dissociative electron attachment to gas-phase CFClBrI yielding Br⁻ and CFClI was studied in CCSD(T)//ωB97X-D3(BJ) (remark: not checked against measurements), where its thermodynamic threshold (T = 0 K) equals -0.79 eV. dissociative electron ionisation of an isolated PH2I molecule giving neutral PH2, I⁺ and 2 outgoing electrons was studied in r2SCAN-D4//ωB97X-D3(BJ) (remark: not checked against measurements), where its thermodynamic threshold (T = 0 K) equals 12.47 eV. Within r2SCAN+rVV10, CH3(ads) on Si0.5Ge0.5(100)-(2×1)-H, with two H per dimer, one on each atom (molecularly adsorbed at 0.82 per nm²) (remark: one random arrangement of the alloy; at best metastable, as a reacted form is lower in r2SCAN+rVV10; a bond of the surface opens) is found to have a net atoms-in-molecules (Bader) charge on the adsorbate of -0.70 e, a vacuum level shift ΔE_vac due to adsorption of -0.14 eV and an absolute value of the Hirshfeld magnetic moment on the adsorbate of 0.06 μB. Within LAK on r2SCAN geometries, an O atom (bonded to 2 In and 1 Ga; 2.53 Å from the defect) at interstitial H (charge -1; as a hydroxyl; nearest metals In at 2.6 Å, Ga at 2.6 Å, In at 2.6 Å, Ga at 2.9 Å and Ga at 3.3 Å) in amorphous phase of In-Ga-Zn-O with 1:2:1 cation stoichiometry (remark: such values missed their lab check; a learned potential made the glass; metals trap two of the electrons, and in HSE06 such forms are almost never as stable as charge +1; includes a lasting rearrangement of the glass) is found to have a ¹⁷O quadrupole coupling constant (C_Q) of 4.32 MHz. CCNH2 adsorbed on the Ni/Si-terminated NiSi(111) surface was studied in rev-vdW-DF2, where its net QTAIM charge on the adsorbate equals -1.80 e, its ΔΦ_ads at an area of 1.16 nm² per adsorbate equals -0.63 eV and its largest harmonic frequency of the adsorbed species equals 3504 1/cm. Within detailed balance with unit sticking on r2SCAN+rVV10//rev-vdW-DF2, cyclo[CH(CH2CH3)CH2CH2CH2CH2] adsorbed on Ir(211) (remark: the same calculation in rev-vdW-DF2 missed its lab check on binding energies) is found to have a log₁₀ of the desorption rate coefficient in s⁻¹ at 200 °C of 3.4, a log₁₀ of the desorption rate coefficient in s⁻¹ at 300 °C of 5.8 and a log₁₀ of the desorption rate coefficient in s⁻¹ at 400 °C of 7.4. CCCC(C)O(ads) → CCCCC(ads) + O(ads) on Al-terminated θ-phase CuAl2(001) was studied in rev-vdW-DF2 (remark: the surface itself rearranges), where its breaking C-O bond distance at the TS equals 1.84 Å, its ν‡ (magnitude of the imaginary frequency, fixed slab) equals 395 1/cm, its net Bader charge on the adsorbate in the activated complex equals -4.69 e and its zero-point energy correction to the forward activation energy equals -0.06 eV. the Σ3 (110)/(114)[1-10] asymmetric tilt grain boundary in fcc Ag was studied in RPBE (remark: not checked against measurements), where its work of separation (W_sep) equals 1.10 J m⁻². The reaction Ta-O + H2O → Ta-OH + H-O of one molecule with one Ta-O bond in a-Ta2O5 (for one representative 2.07 Å Ta–O bond, attacked Ta coordinated by 6 O, leaving O by 3 Ta, at 106° and 106° to the breaking bond) was studied in PBE0-D3(BJ) on r2SCAN+rVV10 geometries (remark: a learned potential made the glass; the attacked bond doesn't fully break), where its calculated Γ-point band gap of the cell at the transition state equals 5.41 eV and its calculated Γ-point electronic gap of the cell in the reaction's final state equals 5.49 eV. the aqueous cleavage of the Si-O bond of Si(OH)-O at a corner of the cube Si8O12, whose other corners bear H (a cluster model of SiO2) by HF2⁻ (1 M etchant, 3 more waters treated explicitly, associative channel) was studied in PBE0-D3(BJ)/SMD//B3LYP-D4 (remark: this method missed its lab check), where its ΔG_RC relative to isolated reactants (T = 25 °C) equals 16.5 kJ/mol, its ΔG of the adduct intermediate with respect to the separate reactants at 25 °C equals 22.9 kJ/mol, its ΔG_TS2 (Si-O breaking + H transfer, T = 25 °C, relative to the free reactants) equals 60.0 kJ/mol and its G_rel of the product complex (25 °C, reference: infinitely separated reactants) equals 12.2 kJ/mol. Within r2SCAN, O_i in a-Ga2O3 (where at net charge 0 the defect is a peroxide dumbbell, its two O ends bound to Ga at 1.93/1.96 Å and 2.03/2.12 Å respectively) (remark: a learned potential made the glass; not checked against measurements, and a related check on crystals missed; a single hole may be bound too weakly; one site in one model; a lower form of another sort isn't counted) is found to have a correlation energy U of -0.68 eV. Within PBEsol ΔSCF on r2SCAN+rVV10 geometries, a Cl atom (in Cl2H2MoNO; bonded to Mo; accepting an H bond from O; one of 2 alike) of the adsorbed product of the step O-MoOCl3* + NH3 → O-MoOCl2(NH2)* + HCl (earlier: MoOCl4 binds at O-H and loses Cl as HCl) on α-cristobalite SiO2(101) with 4.9 single silanols per nm² (coverage 0.61 per nm²) (remark: not checked against measurements; the product may have lower forms) is found to have a Cl 2p3/2 binding energy shift relative to Cl bonded to Mo in gas-phase MoOCl4 of -1.43 eV. the decomposition of adsorbed C2H5 to adsorbed C2H4 and adsorbed H on the nitrogen-terminated (10-11) face of ε-TaN was studied in RPBE//rev-vdW-DF2 (remark: not checked against measurements), where its ΔE_r (each adsorbed species calculated separately) equals -0.72 eV. HCOOH(ads) on clean W(110) (molecularly adsorbed at 0.88 per nm²) was studied in r2SCAN+rVV10, where its shortest bond from adsorbate O to surface W equals 2.11 Å, its shortest bond from adsorbate C to surface W equals 2.19 Å, its maximum change in C–O bond length upon adsorption equals 0.238 Å, its maximum change in C–H bond length upon adsorption equals -0.006 Å and its maximum change in O–H bond length upon adsorption equals 0.001 Å. MoO2Br2* dissociation to MoOBr2* + O* at the (111) surface of molybdenum was studied in harmonic transition-state theory on rev-vdW-DF2 (remark: this method missed its lab check on barriers; it probably has a faster way to split), where its log10 of the rate constant of the forward reaction in s⁻¹ at 200 °C equals 5.0, its log10 of the rate constant of the forward reaction in s⁻¹ at 300 °C equals 6.4, its log10 of the rate constant of the forward reaction in s⁻¹ at 400 °C equals 7.4, its log10 of the reverse rate coefficient in s⁻¹ per surface site at 300 °C, for unit coverages of the reacting species equals 6.4 and its log10 of the reactive sticking coefficient at 300 °C equals 0.0. Within ωB97M-V//ωB97X-D3(BJ), gaseous Zn(EtCp) (name: (ethylcyclopentadienyl)zinc) is found to have a contribution of zinc 4s atomic orbitals to the molecular orbital that loses an electron on vertical ionization of 82 %, a contribution of carbon 2p atomic orbitals to the molecular orbital that loses an electron on vertical ionization of 9 %, a weight of the vertical-ionisation hole orbital outside the span of the occupied free-atom shells of 7 % and an RMS radius of the orbital vacated by vertical ionization of 1.8 Å.